According to MEAM (force field), tetragonal silicon carbide [P-4m2] (-0.5% biaxial strain in the (001) plane) has a ΔE vs. the undeformed cell of 0.896 meV atom⁻¹ and an average of the two in-plane principal stresses (tension taken as positive) of -2.865 GPa.

At the EAM (force field) level, B2 PdAl (+0.5% uniaxial strain along [111]) shows a ΔE vs. the undeformed cell of 0.136 meV atom⁻¹ and a σ_uniaxial (tensile > 0) of 0.543 GPa.

At the DFT-LDA level, rock-salt tin(II) telluride (+1% uniaxial strain along [111]) shows a ΔE vs. the undeformed cell of 0.396 meV atom⁻¹ and a σ_uniaxial (tensile > 0) of 0.344 GPa.

According to MACE-MPA-0 (machine-learned potential), orthorhombic CaEuFe4Si4 [Cmmm] (-2% biaxial strain in the (010) plane) has a ΔE vs. the undeformed cell of 6.597 meV atom⁻¹ and an average of the two in-plane principal stresses (tension taken as positive) of -3.320 GPa.

According to DFT (PBEsol), trigonal Ru2BiO6 [P-31m] (+2% biaxial strain in the (0001) plane) has a ΔE vs. the undeformed cell of 6.449 meV atom⁻¹ and an average of the two in-plane principal stresses (tension taken as positive) of 4.367 GPa.

At the DFT-LDA level, Si [Ia-3] (+1.5% uniaxial strain along [110]) shows a ΔE vs. the undeformed cell of 1.996 meV atom⁻¹ and a σ_uniaxial (tensile > 0) of 2.400 GPa.

At the DFT (PBEsol) level, orthorhombic In2Al3PAs4 [Imm2] (+3% biaxial strain in the (001) plane, other dimensions held) shows a ΔE vs. the undeformed cell of 19.33 meV atom⁻¹ and an average of the two in-plane principal stresses (tension taken as positive) of 4.001 GPa.

At the SevenNet-0 (machine-learned potential) level, D019 Fe3Ge [P6_3/mmc] (-2.4% biaxial strain in the (0001) plane) shows a ΔE vs. the undeformed cell of 13.05 meV atom⁻¹ and an average of the two in-plane principal stresses (tension taken as positive) of -7.962 GPa.

At the MACE-MPA-0 (machine-learned potential) level, trigonal Sc4Ni6SiGe [P-3m1] (+1.6% uniaxial strain along [11-20]) shows a ΔE vs. the undeformed cell of 1.967 meV atom⁻¹ and a σ_uniaxial (tensile > 0) of 2.755 GPa.

At the r2SCAN meta-GGA level, wurtzite beryllium oxide [P6_3mc] (+1.8% shear strain between [11-20] and [1-100]) shows a ΔE vs. the undeformed cell of 1.154 meV atom⁻¹ and a shearing stress of 2.984 GPa.

At the AM05 level, tetragonal SiGe7 [P-4m2] (+3% uniaxial strain along [001], other dimensions held) shows a ΔE vs. the undeformed cell of 7.160 meV atom⁻¹ and a σ_uniaxial (tensile > 0) of 3.255 GPa.

At the MACE-MPA-0 (machine-learned potential) level, infinite-layer LaNiO2 (+2.4% uniaxial strain along [001], other dimensions held) shows a ΔE vs. the undeformed cell of 2.973 meV atom⁻¹ and a σ_uniaxial (tensile > 0) of 2.444 GPa.

At the r2SCAN meta-GGA level, tetragonal Rb2CaMgSb2 [P-4m2] (+1% uniaxial strain along [001], other dimensions held) shows a ΔE vs. the undeformed cell of 0.336 meV atom⁻¹ and a σ_uniaxial (tensile > 0) of 0.307 GPa.

At the EAM (force field) level, orthorhombic TiWPt2Al4 [Pmm2] (-3% biaxial strain in the (001) plane) (remark: doubtful: it relaxed to a cell whose proportions differ from the given one's by over 8%) shows a ΔE vs. the undeformed cell of 11.80 meV atom⁻¹ and an average of the two in-plane principal stresses (tension taken as positive) of -3.886 GPa.

According to SevenNet-l3i5 (machine-learned potential), ullmannite-type IrBiSe (-0.8% uniaxial strain along [111]) has a ΔE vs. the undeformed cell of 0.433 meV atom⁻¹ and a σ_uniaxial (tensile > 0) of -0.792 GPa.

At the r2SCAN+rVV10 level, trigonal Sn5S7 [P-3m1] (-0.8% biaxial strain in the (0001) plane) (remark: doubtful) shows a ΔE vs. the undeformed cell of 0.968 meV atom⁻¹.

According to r2SCAN meta-GGA, rhombohedral InAl3Sb2As2 [R3m] (-2.25% biaxial strain in the (0001) plane, other dimensions held) has a ΔE vs. the undeformed cell of 13.08 meV atom⁻¹ and an average of the two in-plane principal stresses (tension taken as positive) of -3.557 GPa.

At the PET-MAD-S 1.6+D3(BJ) (machine-learned potential) level, In2Al3N5 [C2/m] (+1% biaxial strain in the (001) plane) shows a ΔE vs. the undeformed cell of 2.672 meV atom⁻¹ and an average of the two in-plane principal stresses (tension taken as positive) of 4.169 GPa.

According to MACE-MPA-0 (machine-learned potential), cubic perovskite potassium manganese chloride (-3% biaxial strain in the (111) plane, other dimensions held) has a ΔE vs. the undeformed cell of 13.14 meV atom⁻¹ and an average of the two in-plane principal stresses (tension taken as positive) of -2.851 GPa.

According to EAM (force field), orthorhombic FePd6Ni2 [Fmmm] (+2.4% biaxial strain in the (001) plane, other dimensions held) has a ΔE vs. the undeformed cell of 17.34 meV atom⁻¹ and an average of the two in-plane principal stresses (tension taken as positive) of 7.997 GPa.

At the r2SCAN+rVV10 level, trigonal Hf2WS2Se4 [P3m1] (+2.4% uniaxial strain along [1-100]) shows a ΔE vs. the undeformed cell of 5.216 meV atom⁻¹ and a σ_uniaxial (tensile > 0) of 3.127 GPa.

At the MACE-MPA-0+D3(BJ) (machine-learned potential) level, chalcopyrite silver thiogallate (+1% uniaxial strain along [100]) shows a ΔE vs. the undeformed cell of 0.183 meV atom⁻¹ and a σ_uniaxial (tensile > 0) of 0.279 GPa.

At the MEAM (force field) level, rhombohedral titanium [R-3m] (-1.6% uniaxial strain along [1-100]) shows a ΔE vs. the undeformed cell of 1.791 meV atom⁻¹ and a σ_uniaxial (tensile > 0) of -2.041 GPa.

According to PET-MAD-S 1.6+D3(BJ) (machine-learned potential), trigonal CaBi2O6 [P-31m] (-0.5% biaxial strain in the (10-10) plane) has a ΔE vs. the undeformed cell of 0.294 meV atom⁻¹ and an average of the two in-plane principal stresses (tension taken as positive) of -0.674 GPa.

According to r2SCAN+D3(BJ), monoclinic Nb2MoTe6 [C2/m] (-1% biaxial strain in the (100) plane) has a ΔE vs. the undeformed cell of 1.752 meV atom⁻¹ and an average of the two in-plane principal stresses (tension taken as positive) of -0.916 GPa.

At the PET-OMat-S (machine-learned potential) level, orthorhombic dimanganese nitride [Pnnm] (-1% biaxial strain in the (001) plane) shows a ΔE vs. the undeformed cell of 1.997 meV atom⁻¹ and an average of the two in-plane principal stresses (tension taken as positive) of -3.288 GPa.

According to SevenNet-0 (machine-learned potential), FePtNi4 [Cmmm] (+4.5% biaxial strain in the (100) plane) has a ΔE vs. the undeformed cell of 17.62 meV atom⁻¹ and an average of the two in-plane principal stresses (tension taken as positive) of 4.614 GPa.

According to rigid-ion Morse (force field), brookite (titanium dioxide) (+1.5% uniaxial strain along [100]) has a ΔE vs. the undeformed cell of 1.938 meV atom⁻¹ and a σ_uniaxial (tensile > 0) of 3.862 GPa.

At the r2SCAN meta-GGA level, trigonal Ga3Al3As2Sb4 [P3m1] (-0.8% biaxial strain in the (10-10) plane) shows a ΔE vs. the undeformed cell of 1.279 meV atom⁻¹ and an average of the two in-plane principal stresses (tension taken as positive) of -0.973 GPa.

At the PET-OMat-S (machine-learned potential) level, trigonal U4ReOsAl6 [P-3m1] (+4.5% uniaxial strain along [0001], other dimensions held) shows a ΔE vs. the undeformed cell of 23.50 meV atom⁻¹ and a σ_uniaxial (tensile > 0) of 7.238 GPa.

According to DFT (PBEsol), hexagonal La2O3 [P-3m1] (+2% biaxial strain in the (11-20) plane) has a ΔE vs. the undeformed cell of 5.621 meV atom⁻¹ and an average of the two in-plane principal stresses (tension taken as positive) of 2.965 GPa.

At the DFT (PBEsol) level, orthorhombic lanthanum ferrite [Imma] (+0.8% biaxial strain in the (001) plane) (remark: doubtful) shows a ΔE vs. the undeformed cell of 1.182 meV atom⁻¹ and an average of the two in-plane principal stresses (tension taken as positive) of 2.177 GPa.